Computed values

[DFT-PBEsol] PbSnMgTe3 (lead tin magnesium telluride) in C2/c, C2 site ordering, fraction of unlike pairs = 71%: hole effective mass (harmonic mean over directions) = 0.104 mₑ
[WC] Ba5P2OSe in P4/mmm: hole effective mass (harmonic mean over directions) = 0.287 mₑ